Computed values

r2SCAN meta-GGA run on Zr10RhSnSb4 (I422, #97), Sb-121 Mossbauer data finished: Sb isomer shift δ (vs. InSb) = 2.22 mm/s, Sb quadrupole interaction eQV_zz = -5.39 mm/s, Vzz(Sb) = 12.3 ×10²¹ V/m², (Vxx − Vyy)/Vzz at the Sb site = 0.83
r2SCAN meta-GGA run on Rb2NpF8 (I4/mmm) finished: average volume per atom = 21.9 Å³/atom